DFT results

Q: What does PET-MAD-S 1.6 (machine-learned potential) give for a Sn substitutional on Al (Sn_{Al}) in monoclinic Hf3Rh2CuGaAl2 (Cm, no. 8) (on 1 of 6 sublattice sites)?
A: The substitution energy is 0.49 eV.